At the r2SCAN+rVV10//rev-vdW-DF2 level, the reaction CpH* → (Cp)* + H* on Ru/Si-terminated CsCl-type RuSi(110) (remark: not checked against measurements) shows a ΔE<sub>r</sub> (each adsorbed species calculated separately) of 0.29 eV.
At the DFT (r2SCAN) level, grain boundary diffusion of P along the Σ5 (310)[001] symmetric tilt grain boundary in fcc Cu (remark: this method missed its lab check) shows an activation energy for diffusion along [001] (including any defect formation energy) of 0.63 eV.
According to HSE06 on r2SCAN geometries, an O atom (bonded to 1 In and 3 Zn; 3.15 Å from the defect) at an O vacancy holding one H (charge +1; as H on metal; the missing O was bonded to 4 Zn; nearest metals Zn at 1.8 Å, Zn at 1.8 Å, Zn at 2.4 Å, Zn at 2.9 Å and Zn at 3.1 Å) in amorphous InZnO_x (In/Zn = 1/5) (remark: such values missed their lab check; a learned potential made the glass) has a nuclear quadrupole coupling constant C_Q of ¹⁷O of -2.27 MHz.
At the r2SCAN+rVV10 level, the reaction Si2H6(g) → Si2H5* + H* (dissociative adsorption; Si2H5 goes to the Ge atom and H to the Si atom) at neighbouring atoms of two dimers in one row (bare Si and bare Ge) on 2×1-reconstructed clean Si(001) (2.36 nm² cell) (remark: not checked against measurements) shows an energy of adsorption before reaction, with negative values for bound states of -0.62 eV.
According to PBEsol ΔSCF on r2SCAN+rVV10 geometries, a surface Ru atom (bonded to 2 H, O and 9 Ru; 1.1 Å below the adsorbate-free surface's top heavy atom) beside reacted SiH4 (split into SiH2 (on Ru) and 2 × H (on Ru)) on Ru(0001), with a quarter layer of O in hcp hollows (2×2) (coverage 0.99 per nm²) (remark: its lab check passed, but had no case like this; other products may be lower) has a Ru 3d5/2 binding energy (referenced to the Fermi level, calibrated to one measured line) of 279.97 eV and a Ru 3d5/2 relative binding energy (substrate line set to zero) of -0.03 eV.
At the ωB97M-V//ωB97X-D3(BJ) level, gaseous CoI (name: cobalt monoiodide) (remark: not checked against measurements; probably a little low, as the bonds to iodine come out too short) shows an EA (vertical) of 1.33 eV.
At the hybrid DFT (HSE06) level, an interstitial C atom (C<sub>i</sub>) in monoclinic O<sub>2</sub>Zr (charge +1, spin 1/2, about C1 symmetry, nucleus: O with 1 C at 1.40 Å and 3 Zr at 2.19 to 2.41 Å, 1.4 Å from the atom with the most spin) (remark: this charge is never the stable one) shows a PAW-sphere p spin population of the atom of 0.057 electrons.
According to rev-vdW-DF2, the reaction Ta(CH3)I4* + H* → TaI4* + CH4* on Al-terminated Al3Ta(110) (remark: this method puts whole depositions too far uphill) has a ΔE<sub>r</sub> (each adsorbed species calculated separately) of -1.55 eV.
At the transition-state theory on r2SCAN+rVV10 level, the reaction H* + H* → H2(g) (recombinative desorption) at the two atoms of one dimer (C-H and C-H) on H-covered diamond(001)-2×1 (1.01 nm² cell) (remark: this method missed its lab check on barriers; a spin crossing wasn't calculated; its electronic state is in doubt; the saddle may be that of another motion) shows a log10 of the rate constant in s⁻¹ at 700 °C of -7.0, a log10 of the rate constant in s⁻¹ at 900 °C of -3.1 and a log10 of the rate constant in s⁻¹ at 1100 °C of -0.4.
According to LC-ωPBE-D3(BJ)/SMD//B3LYP-D4, the Si-O bond-breaking step in wet etching of low-k OSG (modeled by the Si(OSiH<sub>3</sub>)<sub>2</sub>(CH<sub>3</sub>)-OSiH<sub>3</sub> cluster) by HF plus H<sub>3</sub>O⁺ in water (3 further explicit waters, etchant at 1 mol/L, its parts already together, direct path with no adduct) (remark: this method missed its lab check) has a Gibbs energy of activation at 25 °C taken as the largest increase from the reactants or any preceding minimum of 87.0 kJ/mol and a log10 of the reaction rate per bond in 1/s from the Eyring equation at 25 °C with the preassociated etchant complex at 1 M of -2.4.
At the r2SCAN with semicore states level, an O atom (bonded to 3 In at 2.06 to 2.18 Å) (the lower in coupling of 2 such) in amorphous In-Ga-Zn-O (In:Ga:Zn = 10:1:1) (defect-free, quenched sample 1) (remark: such values missed their lab check; a learned potential made the glass) shows a nuclear quadrupole coupling constant C_Q of ¹⁷O of -3.97 MHz.
According to optB88-vdW//rev-vdW-DF2, the reaction Mo(N(CH3)2)4(g) + 2 SiH4(g) → MoSi2(s) + 4 CH3NCH2(g) + 6 H2(g) (remark: this method missed its lab check, putting depositions too far uphill) has a reaction energy from total electronic energies of 1.99 eV, a ΔG at 200 °C with each gas at 1 bar of -3.18 eV, a ΔG at 300 °C with each gas at 1 bar of -4.10 eV and a ΔG at 400 °C with each gas at 1 bar of -5.02 eV.